Computed values

DFT (r2SCAN) predicts that ZrTa2C3 (Immm, no. 71) has a spread of the superconducting gap over the Fermi surface in r2SCAN of 29 %, a coherence length without defects in r2SCAN of 106 nm, a London penetration depth without defects in r2SCAN of 38 nm, a product of λ and the phonons' mean square energy in r2SCAN of 1211 meV² and a logarithmic mean energy of the phonons that couple in r2SCAN of 24.5 meV. DFT (r2SCAN) predicts that ScZr2Bi (Cmcm, no. 63) has a spread of the superconducting gap over the Fermi surface in r2SCAN of 84 %, a coherence length without defects in r2SCAN of 253 nm, a London penetration depth without defects in r2SCAN of 92 nm, a product of λ and the phonons' mean square energy in r2SCAN of 138 meV² and a logarithmic mean energy of the phonons that couple in r2SCAN of 14.4 meV. DFT (r2SCAN) predicts that Zr3TaC4 (Pm-3m) has a spread of the superconducting gap over the Fermi surface in r2SCAN of 45 %, a coherence length without defects in r2SCAN of 452 nm, a London penetration depth without defects in r2SCAN of 47 nm, a product of λ and the phonons' mean square energy in r2SCAN of 983 meV² and a logarithmic mean energy of the phonons that couple in r2SCAN of 30.2 meV. DFT (r2SCAN) gives CuS2 (Pa-3) a spread of the superconducting gap over the Fermi surface in r2SCAN of 27 %, a coherence length without defects of 303 nm, a London penetration depth without defects in r2SCAN of 55 nm, a product of λ and the phonons' mean square energy in r2SCAN of 271 meV² and a logarithmic mean energy of the phonons that couple in r2SCAN of 17.9 meV.